DFT results

compound & space group & method & remark & result \\
\hline
Ti2ReOs & #225 & r²SCAN & - & average Bader volume of Ti 8.8 Å³; average Bader volume of Re 20.2 Å³; average Bader volume of Os 21.3 Å³ \\
Ti3Rh2Si3 & #63 & r²SCAN & - & (ρλ)_max (worst transport axis) 18.5 ×10⁻¹⁶ Ω m² \\
CuGa2AsTe2 & #119 & r²SCAN+rVV10 & - & energy separation between the two highest valence bands 0.00 eV \\
Ba8Bi4O17 & #107 & r²SCAN & - & occupation n_5p per Ba atom 5.9; occupied Ba 5p band center relative to the valence band maximum -11.85 eV; occupation n_6s per Bi atom 1.1; occupied Bi 6s band center relative to the valence band maximum -9.01 eV; occupation n_6p per Bi atom 1.2; occupied Bi 6p band center relative to the valence band maximum -4.24 eV \\
SrTb2Fe2O7 & #136 & r²SCAN+U shifted to the HSE06 gap & 4f levels left out & lowest photon energy with direct absorption coefficient α_dir ≥ 1 μm⁻¹ 3.98 eV; theoretical onset–gap separation (E_onset − E_gap) 0.16 eV; lowest photon energy with direct absorption coefficient α_dir ≥ 10 μm⁻¹ 4.18 eV; direct absorption coefficient at 589 nm 0.00 per μm; theoretical maximum power conversion efficiency of a 0.5 μm thick solar cell from direct absorption 0.0 % \\
CsRb3Hg2Pb2 & #6 & r²SCAN & - & mean atoms-in-molecules (AIM) charge on Cs 0.66 e; mean atoms-in-molecules (AIM) charge on Rb 0.70 e; mean atoms-in-molecules (AIM) charge on Hg -0.54 e; mean atoms-in-molecules (AIM) charge on Pb -0.85 e \\
Rb2MgZnBi2 & #72 & r²SCAN+rVV10 & - & average volume per atom 33.6 Å³/atom \\
RbAgMnCl6 & #5 & r²SCAN+U+rVV10 & - & distance to the convex hull 67 meV per atom; theoretical density 2.92 g/cm³ \\
TiCuAs2 & #129 & r²SCAN & - & average Bader volume of Ti 10.6 Å³; average Bader volume of Cu 12.3 Å³; average Bader volume of As 19.7 Å³ \\
Sc2Rh4Pt2B & #139 & r²SCAN & - & average Bader volume of Sc 9.6 Å³; average Bader volume of Rh 16.6 Å³; average Bader volume of Pt 19.1 Å³; average Bader volume of B 5.4 Å³ \\
Na3Fe2PdO6 & C2/m & r²SCAN+U & - & distance to the convex hull 36 meV per atom; theoretical density 4.87 g/cm³ \\
Na3PrHo2Se6 & C2/m & r²SCAN+rVV10 & - & energy separation between the two highest valence bands 0.00 eV \\